Computed values

At the MACE-MPA-0 (machine-learned potential) level, a neutral C vacancy in Y4CSn2 (I4/mmm) (35-atom cell, from the pure elements) shows a defect formation energy of 1.3 eV.
According to HSE06, Ti-site Mn in AlPtRuTi (P4mm) (substituted fraction x = 1/8) (remark: doubtful: it includes the strain energy of another functional's geometry) has a substitution energy E_sub of 0.4 eV.
According to BEEF-vdW, ZnSr2Sb2 (Cmc2_1) has a computed largest gap near E_F of 0.503 eV and a computed ε(lowest unoccupied) − ε(highest occupied) of 0.503 eV.
According to SevenNet-0+D3(BJ) (machine-learned potential), Au3Li2KP2 (R-3m) has a volume of 20 Å3/atom.
At the r2SCAN level, the (001) surface of Ir5Rh4 (I4/mmm) (3.8 Å film) shows an electron work function of 5.4 eV.
At the SevenNet-l3i5 (machine-learned potential) level, the neutral O interstitial in Pt3CaSi (I4mm) (25-atom supercell, referenced to the pure elements) shows a defect formation energy of -0.9 eV.
According to HISS, PdPtTe4 (C2/m) has an average DOS within approximately ±0.4 eV of the Fermi level of 0.324 states/eV per atom.
According to PBEsol+DMFT, a (001) slab of AlFe2 (I4_1/amd) (film thickness 5.6 Å) has a maximum PM-phase persistent d-shell moment of 1.857 Bohr magnetons and a highest instantaneous on-site magnetic moment of the d electrons of 2.306 Bohr magnetons.
At the PBEsol level, the (11-20) surface of ScAuGa (P63/mmc) (8.8 Å film) shows a surface energy γ of 1.6 J/m2.
At the r2SCAN level, Cd-site In (next to 2 S, 1 Se and 1 Te) in Cd6S4SeTe (P1) (substituted fraction x = 1/12) shows a substitution energy E_sub of 0.9 eV.
At the PBEsol level, the (100) surface of BaInGa2Ge (C2) (9.7 Å film) shows an electron work function of 3.6 eV.
According to r2SCAN+rVV10, a (110) slab of Al2NiNb (P4/mmm) (film thickness 6.0 Å) has a surface energy γ of 2.2 J/m2.
At the HSEsol level, TaNb3C3 (Cmcm) shows a volume of 12 Å3/atom.
At the PBEsol level, a neutral N-on-S antisite in Li9NS3 (Pm-3m) (52-atom supercell, referenced to the pure elements) shows a defect formation energy of 4.6 eV.
According to r2SCAN, As-site Al in Ag3AsO4 (P-43n) (substituted fraction x = 1/4) has a lattice parameter a of 6.083 Å, a ⟨d_NN⟩ (dopant site, 4-fold coordination) of 1.772 Å and a relative change in mean atomic volume of -2.741 %.
At the mBEEF level, S-site N (next to 1 Mg and 3 Ti) in Ti3ScMg2S8 (R-3m) (substituted fraction x = 1/16) (remark: doubtful: it includes the strain energy of another functional's geometry) shows a substitution energy E_sub of 0.8 eV.
According to PBEsol, Ge3Si2C (I-4m2) has an incompressibility of 98 GPa.
At the r2SCAN level, In-site Ag in In3Pd3Mg (R-3m) (substituted fraction x = 1/12) shows an average DOS within approximately ±0.4 eV of the Fermi level of 0.369 states/eV per atom.
At the HSE12 level, Zn-site Mg (site 2 of 2) in AlZn3Y4 (R-3m) (x_Mg = 8.33%) shows an average DOS within approximately ±0.4 eV of the Fermi level of 0.518 states/eV per atom.
According to MACE-MPA-0 (machine-learned potential), a (10-10) slab of Sn6Cu4AuCo (P-3m1) (film thickness 10.6 Å) has a surface energy γ of 0.7 J/m2.
At the PBEsol level, Cr3V3Ge2 (R32) shows a volume of 12 Å3/atom.
According to PBEsol, a (311) slab of fluorite CaF2 (film thickness 6.5 Å) has an ionization potential of 8.1 eV. As measured, CaF2 (Fm-3m) has an ionisation energy of 11.96 eV (printed as work function, counted from valence band top).
At the r2SCAN level, a (110) slab of Mo5Ta4 (I4/mmm) (film thickness 20.3 Å) shows an electron work function of 4.7 eV.
At the PET-OMAD-S (machine-learned potential) level, In2Ga3AsSb4 (Imm2) shows an incompressibility of 47 GPa.